Simulation summary

## C diffusion along the Σ13 (31-40)[0001] symmetric tilt grain boundary in hcp Ru
r²SCAN results
remark: this method missed its lab check
relative energy of substitutional C, referenced to the most stable C state there: 0.94 eV
E(C_i) − E(most stable C state there): 0.00 eV

## diffusion of C within the plane of the Σ3 (112)/[11̄0] symmetric tilt GB of FCC Cu
r²SCAN results
remark: this method missed its lab check
relative energy of substitutional C, referenced to the most stable C state there: 0.88 eV
E(C_i) − E(most stable C state there): 0.00 eV

## C diffusion along the coherent interface of Cu(111) with two sheets of h-BN, matched at 1:1 surface cells, rotated by 0°, BN strained by 0.7% and 0.7%
rev-vdW-DF2 results
remark: the same calculation in r2SCAN missed its lab check; an idealized interface
relative energy of substitutional C, referenced to the most stable C state there: 0.70 eV
E(C_i) − E(most stable C state there): 0.00 eV

## C diffusion along the coincidence interface of Ir(111) with two sheets of graphene, matched at 13:16 surface cells, rotated by 13.9°, graphene strained by -0.5% and -0.5%
rev-vdW-DF2 results
remark: the same calculation in r2SCAN missed its lab check; an idealized interface
relative energy of substitutional C, referenced to the most stable C state there: 1.92 eV
E(C_i) − E(most stable C state there): 0.00 eV